AlBP2 (Cmm2) by rev-vdW-DF2 → calculated band gap 0.00 eV
ZnSiN2 (R3m) by mBJ → calculated band gap 1.19 eV
ordered ZnS0.75Se0.25 (P3m1), +2% uniaxial deformation along [11-20] by PBE → mean electron mass 0.16 m_e
zinc-blende ZnO by PBEsol → birefringence (extraordinary less ordinary index) 0.000; vs observed: ZnO (zincite, P63mc): size of the birefringence = 0.016 (at 589 nm, natural crystal, 99.63% ZnO)